{"formula": "ordered Mg0.125Hg0.5Cd0.375", "sg": "I4/mmm, no. 139", "xc": "r2SCAN, from the Fermi surface", "mean plasma frequency [eV]": 8.05}
{"formula": "rock-salt LuBi", "sg": "Fm-3m, no. 225", "xc": "r2SCAN+rVV10", "G [GPa]": 41, "elastic modulus (E) [GPa]": 101}
{"formula": "(0 1 0)-oriented As1 Ge1 In1 Sn1 surface", "sg": "Pmn21, no. 31", "xc": "r2SCAN+rVV10", "ionization potential [eV]": 4.57}
{"formula": "B2 N1 Ta2", "sg": "P-6m2, no. 187", "xc": "PBEsol", "V/N [Å³/atom]": 9.7}
{"formula": "Br4 Ca5 F5 I1", "sg": "P4/n, no. 85", "xc": "r2SCAN+rVV10", "magnetic moment [μ_B/atom]": 0.00}
{"formula": "(0 0 1)-oriented B1 Ta1 surface", "sg": "I41/amd, no. 141", "xc": "r2SCAN", "surface energy γ [J/m²]": 3.29}
{"formula": "(1 1 1)-oriented Mn1 Pd2 Sc1 surface", "sg": "P4/mmm, no. 123", "xc": "r2SCAN", "work function φ [eV]": 3.63}
{"formula": "(0 1 0)-oriented Hf2 O1 surface", "sg": "Pnnm, no. 58", "xc": "r2SCAN", "work function φ [eV]": 3.92}
{"formula": "Tc2Os2C", "sg": "P63/mmc", "xc": "r2SCAN", "V/N [Å³/atom]": 12.4}
{"formula": "(0 0 1)-oriented Au1 In5 Te8 surface", "sg": "P-42m, no. 111", "xc": "r2SCAN+rVV10", "surface energy γ [J/m²]": 0.19}
{"formula": "rock-salt PbTe", "sg": "Fm-3m", "case": "temperature: 300, bands: hse06, carriers: holes, doping: 19", "xc": "perturbation theory (r2SCAN)", "high-frequency dielectric constant ε∞ used in the AMSET calculation": 23.5}
{"formula": "Ir1 Rh2", "sg": "Cmcm, no. 63", "xc": "r2SCAN, for the best-conducting or the mean polarisation", "Epl of the lowest plasmon mode (best-conducting or average polarization) [eV]": 9.29}
{"formula": "Cd3 O8 Sb2", "sg": "C2/m, no. 12", "xc": "Boltzmann equation in r2SCAN", "Wigner coherence term as a fraction of the total lattice thermal conductivity at 300 K (r2SCAN, Boltzmann transport) [%]": 4.89, "κL,max/κL,min at 300 K (r2SCAN, BTE)": 1.78, "minimum over directions of the lattice thermal conductivity κl at 300 K from r2SCAN Boltzmann transport [W m-1 K-1]": 4.59, "average frequency-normalised phonon broadening at 300 K at the r2SCAN level [%]": 1.9, "mean phonon thermal conductivity at 300 K calculated with the r2SCAN functional [W m-1 K-1]": 6.57}
{"formula": "B2 La1 Os1 Ru1", "sg": "F222, no. 22", "xc": "Meep, on r2SCAN", "extinction ratio of the wire grid at 365 nm [dB]": 35.3, "wire grid polarizer transmission (365 nm) [%]": 64}
{"formula": "Sb1 Ta2 Te6 Ti1", "sg": "Fmm2, no. 42", "case": "temperature: 600, bands: hse06, doping: 21", "xc": "Boltzmann transport at a constant relaxation time (r2SCAN's bands fitted to HSE06's, with spin-orbit coupling)", "thermopower at 600 K for hole doping of 10²¹ cm⁻³ within the constant scattering time approximation [μV/K]": 124, "hole conductivity effective mass at p = 10²¹ cm⁻³ and 600 K [m₀]": 3.45, "Fermi surface complexity factor at a hole concentration of 10²¹ cm⁻³ and 600 K": 0.6, "peak thermoelectric power factor (PF) for holes at 600 K with a constant relaxation time of 10 fs [μW/(cm K²)]": 15.2, "(S²σ)_max for hole doping along the highest-PF axis (CRTA, τ = 10 fs, T = 600 K) [μW/(cm K²)]": 18.2, "best-to-worst-axis S²σ ratio at 600 K, at the hole concentration that maximizes the best-axis S²σ": 1.5}
{"formula": "Ba1 Ga1 Zn1", "sg": "P6/mmm, no. 191", "xc": "r2SCAN", "G [GPa]": 16, "elastic modulus (E) [GPa]": 42}